## isolated slab with 5 metal-atom layers built from bulk P21/c ZrO2 in the (-111) orientation, 1 O removed per 44 Å² of each surface, with 2 Cl added in place of each
PBEsol on r2SCAN+rVV10 geometries results
remark: not checked against measurements
surface energy (mean of both faces, relative to the crystal and free HCl and H2O at 0 K): 0.39 J/m^2
energy with respect to the bulk monoclinic (P21/c) phase and isolated HCl and H2O molecules at 0 K: 108.0 meV per cation
oxygen-to-chlorine substitution energy of the bare film per O replaced by 2 Cl (reactant HCl, byproduct H2O, negative if favorable): -1.917 eV
absolute difference in E_vac between the top and bottom surfaces: 0.00 eV

## unsupported (111) nanosheet comprising 5 cationic layers of orthorhombic Pca21-HfO2, polar axis [001], coverage of 4 H2O per 45 Å² on each face, with 1 H⁺ per 45 Å² shifted from the positive face to the negative face
one-shot HSE06 on r2SCAN+rVV10 orbitals and geometries results
remark: not checked against measurements
surface energy (mean of both faces, relative to the crystal and free H2O at 0 K): -0.20 J/m^2
E − E_ref (ref.: bulk monoclinic P21/c with isolated H2O at 0 K): 16.0 meV per cation
energy of the uncleaved crystal above the bulk monoclinic phase (space group P21/c): 71.9 meV per cation
total adsorption energy E_ads of H2O per cell, referenced to the clean film (negative = exothermic): -8.724 eV

## a free-standing (010) film of 6 cation layers cut from polar orthorhombic (Pca21) Hf0.5Zr0.5O2, polar axis c, Hf and Zr in alternate planes, with 2 × (O replaced by 2 F) on each face per 27 Å² cell
r2SCAN on r2SCAN+rVV10 geometries results
remark: not checked against measurements; it may have no barrier to the lower form; only metastable
surface energy (mean of both faces, relative to the crystal and free HF and H2O at 0 K): -1.23 J/m^2
energy with respect to the bulk monoclinic (P21/c) phase and isolated HF and H2O molecules at 0 K: -284.7 meV per cation
oxygen-to-fluorine substitution energy of the bare film per O replaced by 2 F (reactant HF, byproduct H2O, negative if favorable): -2.644 eV
absolute difference in E_vac between the top and bottom surfaces: 0.01 eV